Calculated properties

methylated amorphous SiO$_2$ with 2.8 Si-CH$_3$/nm² and 1.4 OH/nm² (model of SiOCH), reaction Mo(CO)6 → Mo(CO)5* + CO, 1.45 nm² cell, gas at 10 Pa
functional: transition-state theory on optB88-vdW//r2SCAN+rVV10
remark: r2SCAN+rVV10 missed its lab check on sticking probabilities; one patch of a glass that a learned potential made; the slab may have a lower form
Arrhenius activation energy of the surface reaction starting from the adsorbed state at 250 °C: 1.29 eV
log10 of the surface reaction rate constant relative to the adsorbed state, k in s⁻¹, T = 250 °C: 1.2
log10 of the back-reaction rate constant in s⁻¹ at 250 °C: 10.2
log10 of the reaction probability at 250 °C: -9.6